Simulation summary

[PBEsol on HSE06 geometries] β-Si₃N₄, hafnium–magnesium defect pair (Hf_Si–Mg_Si), charge -1, spin 1/2, about Cs symmetry, nucleus: N with 1 Si at 1.69 Å, 1 Hf at 1.98 Å and 1 Mg at 2.01 Å, with the most spin: isotropic ¹⁴N hfcc = 11.6 MHz, ¹⁴N dipolar HFCC A_dip (A∥ = A_iso + 2A_dip) = 26.6 MHz, ¹⁴N nuclear quadrupole coupling constant = 4.39 MHz, net unpaired spin inside the atomic Voronoi polyhedron = 0.568 electrons